Simulation summary

[r2SCAN+rVV10] Ag1 Cs1 I2 (I4/mcm, no. 140): closest Ag–I contact distance = 2.89 Å, closest Cs–I contact distance = 3.83 Å
[DFT-r2SCAN] Ba1 Ir1 La1 O6 (P312, no. 149): closest Ir–O contact distance = 1.90 Å, closest La–O contact distance = 2.37 Å, closest Ba–O contact distance = 2.70 Å
[DFT-r2SCAN] Hf1 Pt6 Sb1 (P4/mmm, no. 123): closest Hf–Pt contact distance = 2.81 Å, Pt–Pt nearest-neighbor distance = 2.81 Å, closest Pt–Sb contact distance = 2.84 Å
[DFT-r2SCAN] Am1 Cr2 Na1 O8 (I-4m2, no. 119): closest Cr–O contact distance = 1.64 Å, closest Am–O contact distance = 2.38 Å, closest Na–O contact distance = 2.40 Å
[r2SCAN+rVV10] In1 La2 Mn1 Se5 (Cmc2_1, no. 36): closest Mn–Se contact distance = 2.53 Å, closest In–Se contact distance = 2.69 Å, closest La–Se contact distance = 3.08 Å
[DFT-r2SCAN] Ge2 Mo5 Ti1 (P-4m2, no. 115): closest Ti–Mo contact distance = 2.44 Å, Mo–Mo nearest-neighbor distance = 2.47 Å, closest Mo–Ge contact distance = 2.73 Å
[DFT-r2SCAN] Al3 Co1 Ge2 Sc3 (P-62m, no. 189): closest Co–Al contact distance = 2.51 Å, closest Al–Ge contact distance = 2.61 Å, closest Sc–Co contact distance = 2.66 Å
[r2SCAN+U] Na2UF6 (P321): closest U–F contact distance = 2.23 Å, closest Na–F contact distance = 2.27 Å
[DFT-r2SCAN] Cd2 H2 O6 Se1 (C2/c, no. 15): closest H–O contact distance = 0.97 Å, closest Se–O contact distance = 1.64 Å, closest Cd–O contact distance = 2.22 Å
[r2SCAN+U] Cu2FeO4 (Pm): closest Cu–O contact distance = 1.90 Å, closest Fe–O contact distance = 1.98 Å
[DFT-r2SCAN] BaIrGa4 (Pmma): closest Ir–Ga contact distance = 2.37 Å, closest Ba–Ga contact distance = 3.32 Å
[DFT-r2SCAN] Cu2 Ga1 Ni1 Y1 (Imm2, no. 44): closest Ni–Cu contact distance = 2.35 Å, closest Ni–Ga contact distance = 2.39 Å, closest Y–Ni contact distance = 2.97 Å
[r2SCAN+rVV10] C12H9BrClN3O4 (P-1, no. 2): closest C–Cl contact distance = 1.73 Å, closest C–Br contact distance = 1.88 Å
[DFT-r2SCAN] Ag4 Ga2 In1 (P1, no. 1): closest Ag–Ga contact distance = 2.63 Å, closest In–Ga contact distance = 2.79 Å, closest Ag–In contact distance = 2.83 Å
[r2SCAN+rVV10] Ag2 Br2 C1 O2 (C2/m, no. 12): closest C–O contact distance = 1.16 Å, closest Ag–Br contact distance = 2.70 Å
[DFT-r2SCAN] uranium dodecaboride (UB12) (Fm-3m, no. 225): B–B nearest-neighbor distance = 1.69 Å, closest U–B contact distance = 2.77 Å